Calculated properties

PBEsol on HSE06 geometries predicts that a ruthenium atom occupying a gallium lattice site in wurtzite gallium nitride (charge +2, spin 1/2, about Cs symmetry, nucleus: Ga with 4 N at 1.93 to 2.03 Å, 3.26 Å from the atom with the most spin) has a nuclear quadrupole coupling constant (NQCC) of gallium-69 of 27.8 MHz and a Voronoi atomic spin population ρ of 0.010 electrons. PBEsol on HSE06 geometries gives the lithium-hafnium pair (Li_Ga–Hf_Ga) in monoclinic gallium oxide (charge +1, spin 1, on the Ga site with 4 O at a mean 1.84 Å and the Ga site with 6 O at a mean 2.00 Å, about C1 symmetry, nucleus: Ga with 6 O at 1.92 to 2.09 Å, 2.02 Å from the atom with the most spin) a nuclear quadrupole coupling constant (NQCC) of gallium-69 of 10.8 MHz and a Voronoi atomic spin population ρ of -0.005 electrons. DD-PBE0 on HSE06 geometries predicts that the zinc-gallium pair (Zn_In–Ga_In) in bixbyite indium oxide (charge 0, spin 1/2, on the In site with 6 O at a mean 2.18 Å and the In site with 6 O at a mean 2.19 Å, about C1 symmetry, nucleus: Ga with 6 O at 1.97 to 2.12 Å, part of the defect, 2.12 Å from the atom with the most spin) (remark: a lower, rearranged state exists) has a nuclear quadrupole coupling constant (NQCC) of gallium-69 of 15.5 MHz and a Voronoi atomic spin population ρ of -0.007 electrons. DD-PBE0 on HSE06 geometries predicts that a vacant oxygen site in monoclinic IGZO in P2/m (Ga and Zn ordered in rows, charge +1, spin 1/2, on the O site with 3 In and 1 Zn at a mean 2.12 Å, about Cs symmetry, nucleus: Ga with 5 O at 1.86 to 2.13 Å, 3.59 Å from the atom with the most spin, mean of 2 alike) (remark: this charge is never the stable one) has a nuclear quadrupole coupling constant (NQCC) of gallium-69 of 15.0 MHz and a Voronoi atomic spin population ρ of 0.005 electrons. HSE06 hybrid DFT gives Ga on Al's site next to Hf on Al's site in theta-Al2O3 in C2/m (charge 0, spin 1/2, on the Al site with 4 O at a mean 1.77 Å and the Al site with 6 O at a mean 1.93 Å, about C1 symmetry, nucleus: Ga with 4 O at 1.86 to 1.87 Å, part of the defect, 2.93 Å from the atom with the most spin) (remark: this charge is never the stable one) a nuclear quadrupole coupling constant (NQCC) of gallium-69 of 15.5 MHz, an EFG asymmetry parameter η of 0.59, a Voronoi atomic spin population ρ of 0.166 electrons, a spin-up minus spin-down s occupation in the atom's PAW sphere of 0.029 electrons, a PAW-sphere p spin population of the atom of 0.031 electrons and a d-orbital spin population in the atom's PAW sphere of 0.021 electrons.